At the scalar-relativistic LDA level, an isolated pair of neutral Rh and Lu atoms (lowest electronic state found, classical scattering by the repulsive part of the potential, by centre-of-mass energy) (remark: not checked against measurements) shows a momentum-transfer cross section (at 100 eV) of 4.58 Å², a momentum-transfer cross section (at 300 eV) of 3.13 Å², a momentum-transfer cross section (at 1000 eV) of 1.88 Å² and a momentum-transfer cross section (at 3000 eV) of 1.07 Å².
According to LC-ωPBE-D3(BJ)/SMD//B3LYP-D4, the conversion of Si(CH₃)₃(OSiH₃) and H₃PO₄ to Si(CH₃)₃(OP(O)(OH)₂) and SiH₃(OH) in aqueous medium (in pure water, 1 M undissociated molecules, continuum solvation only) (remark: checked against only a few measurements) has a Gibbs energy of reaction at 25 °C of -3.4 kJ/mol.
According to r²SCAN+rVV10, diethylzinc adsorbed on a full inhibitor layer of (dimethylamino)trimethylsilane (bound by SiMe3(NMe2) → SiC5H14N* + ½ H2; 2.0 per nm²), less one molecule per cell, on pristine Mo(110) (supercell area of 1.54 nm²) (remark: not checked against measurements) has a molecular adsorption energy (negative if bound) of -2.04 eV.
At the harmonic transition-state theory on optB88-vdW//rev-vdW-DF2 level, the dissociation of adsorbed RuO₄ into adsorbed RuO₃ and O on H-precovered Ru(0001) (7.9 H atoms per nm²) (A = 1.02 nm²) (remark: the same calculation in rev-vdW-DF2 missed its lab check on clean surfaces' barriers; no saddle, as the path falls straight to the products; may be too fast, as any rise to the separated fragments isn't counted) shows a log10 of the reaction probability per collision from the gas (300 °C, if the layer doesn't block it) of 0.0.
At the r²SCAN+rVV10 + harmonic transition-state theory on rescaled r²SCAN geometries and vibrations level, H diffusing interstitially in Ta₂AlC [P6₃/mmc] (∥ [001], direction of lowest diffusivity, no quantum tunneling) (remark: not checked against measurements) shows a log10 of the diffusivity in m²/s (100 °C) of -41.7, a log10 of the diffusivity in m²/s (400 °C) of -25.3, a log10 of the diffusivity in m²/s (800 °C) of -17.8, an activation energy of diffusion (Arrhenius slope at 400 °C) of 2.71 eV and a log10 of the diffusion prefactor D0 in m²/s (400 °C) of -5.1.
According to RPBE//rev-vdW-DF2, the surface dissociation step SiH₃I* + * → SiH₂I* + H* on Co/Si-terminated CoSi(100) (remark: not checked against measurements) has a reaction energy (each species adsorbed separately) of -0.16 eV.
According to r²SCAN+rVV10, an unsupported 8-cation-layer HfO₂ (011) slab cleaved from the monoclinic P21/c phase (surface oxygen replaced by fluorine (2 F per O), 3 O exchanged per side per 37 Å²) (remark: not checked against measurements; the k-mesh can miss a band edge) has an ionisation energy (mean of both faces) of 9.92 eV, an electron affinity (mean of both faces) of 5.06 eV and a computed band gap (counting any surface states) of 4.86 eV.
According to r²SCAN+rVV10, polar orthorhombic (Pca21) HfO₂ with Lu on 3.12% of the cation sites and Ta on 3.12% of the cation sites (at zero stress, single quasirandom Hf₃₀LuTaO₆₄ supercell without domain walls, tensor axes: 1 long axis, 3 along P (P = 0 in fluorite)) (remark: not checked against measurements) has an elastic constant C44 of 98 GPa, an elastic constant C55 of 98 GPa and an elastic constant C66 of 141 GPa.
At the hybrid DFT (HSE06) level, a single oxygen atom adsorbed on a suspended TiS₃ monolayer (remark: the same atoms are lower as another defect; such sites, shapes and spins missed their lab check) shows a Bader charge of the O atom (charge 0) of -1.26 e.
According to r²SCAN-D4//ωB97X-D3(BJ), the electron-induced ion-pair dissociation of gaseous Co(SiH₃)(CO) into CO⁺ and Co(SiH₃)⁻ (remark: not checked against measurements; the double hybrid and the other functionals disagree; a ground state's spin is unsure) has a thermochemical threshold energy at 0 K of 14.59 eV.
According to transition-state theory on r²SCAN+rVV10, the reaction Mo(PhEt)2 → C16H19Mo* + H* (by C-H scission; Mo(PhEt)2 = bis(ethylbenzene)molybdenum) at a full inhibitor layer of ethanol (bound by EtOH → C2H5O* + ½ H2; 6.7 per nm²), less one molecule per cell, on pristine W(110) (cell footprint 1.48 nm², gas pressure set to 10 Pa) (remark: not checked against measurements; an unconfirmed saddle; assumes that the H is carried off; the inhibitors move aside, over an unknown barrier; the reference layer relaxed to a lower form; with estimated vibrations) has a log10 of the net rate per site in s⁻¹, ignoring competing reactions (150 °C) of -10.1, a log10 of the net rate per site in s⁻¹, ignoring competing reactions (250 °C) of -8.7 and a log10 of the net rate per site in s⁻¹, ignoring competing reactions (350 °C) of -7.8.
At the r²SCAN-D4//ωB97X-D3(BJ) level, the gas-phase ion-pair formation e⁻ + MgCl(NEt2) → MgCl⁻ + NEt2⁺ (rearranged) + e⁻ (remark: not checked against measurements) shows a thermochemical threshold energy at 0 K of 6.63 eV.
At the PBE0-D3(BJ)//ωB97X-D3(BJ) level, gaseous GeH2(OH)2 (name: dihydroxygermane) (remark: not checked against measurements; the ion is at best metastable) shows an adiabatic electron affinity of -0.52 eV and an anion vertical detachment energy of 1.08 eV.
According to r²SCAN+rVV10, Sb-substituted polar orthorhombic ZrO₂ with Sb on 18.8% of cation sites and 4.69% of the O sites vacant to compensate it (fully relaxed Zr₂₆Sb₆O₆₁ supercell, one special quasi-random structure) (remark: not checked against measurements) has a lattice constant a of 5.347 Å, a lattice constant b of 5.101 Å and a lattice constant c of 5.137 Å.
According to LAK on r²SCAN geometries, an O atom (neighbours In at 2.06 Å (which has 5 O), In at 2.07 Å (4 O), In at 2.19 Å (6 O); 2.23 Å from the defect) at an O vacancy (charge +1; the missing O was bonded to 2 In and 1 Ga; nearest metals Ga at 1.7 Å, In at 2.1 Å, In at 2.4 Å, Ga at 3.4 Å and Zn at 3.5 Å) in amorphous In-Ga-Zn oxide (In:Ga:Zn = 3:1:2) (remark: a learned potential made the glass; this form is never the stable one in HSE06) has a net s spin on the atom (in its PAW sphere) of 0.005 electrons and a net p spin on the atom (in its PAW sphere) of 0.060 electrons.
According to transition-state theory on r²SCAN+rVV10, the reaction Si2H6(g) → Si2H5* + H* (dissociative adsorption; Si2H5 goes to the Ge atom and H to the Si atom) at two neighbouring rebonded atoms at a step's foot (bare Si and bare Ge) on Si(001)-(2×1) with SB steps having rebonded edges and H passivation away from the reaction site (surface supercell of 4.73 nm²) (remark: this method missed its lab check on barriers) has a log10 of the rate constant of crossing the barrier in s⁻¹ (from the adsorbed state, 800 °C) of 11.9 and a log10 of the rate constant of crossing the barrier in s⁻¹ (from the adsorbed state, 1000 °C) of 12.0.